Computed values

| Compound | Space group | System | Method | Remark | Average O2 desorption energy for complete release [eV per molecule] |
|---|---|---|---|---|---|
| NaIO4 | P21/c | species: O2, start: crystal | r2SCAN | the crystal is unstable | 0.56 |